First-principles data

compound & theory & remark & formation energy taking CH$_{4}$(g), NH$_{3}$(g) and H$_{2}$(g) as reference states [eV] \\
\hline
CH$_{3}$N(CH$_{2}$)CH$_{2}$ adsorbed on the Al/Sc-terminated Al$_{3}$Sc(111) surface & rev-vdW-DF2 & this method missed its lab check & 2.34 \\